{"formula": "NbSnTe2SSe", "sg": "Pm", "xc": "rev-vdW-DF2", "density of electronic states g(E) within roughly 0.4 eV on either side of the Fermi level [states/eV per atom]": 0.360}
{"formula": "Sc2Pd4ZnIn", "sg": "R-3m", "case": "Mg-on-Sc substitution (Mg_Sc), 1 out of 8", "xc": "PET-OMat-S (machine-learned potential)", "substitutional energy [eV]": 0.56}